Simulation summary

a Ga dangling bond (backed by three N) near the interface of SiO2 on GaN(1-100), 0.6 Å into the GaN from interface 1, Fermi level at the VBM of GaN, against H2 molecules by DFT (r2SCAN) (remark: one site in one model; not checked against measurements) => formation energy from the H-passivated site (charge +1) -1.15 eV, formation energy from the H-passivated site (charge 0) 1.02 eV, formation energy from the H-passivated site (charge -1) 4.15 eV
Si(001)/Si4O5N2 interface, Si dangling bond (backed by three Si, a centre of the Pb family) near the interface, Fermi level at the VBM of Si, H2 molecules as reference, 0.9 Å into Si from interface 1 by HISS (remark: one site in one model; not checked against measurements) => formation energy from the H-passivated site (charge +1) 1.03 eV, formation energy from the H-passivated site (charge 0) 0.97 eV, formation energy from the H-passivated site (charge -1) 2.39 eV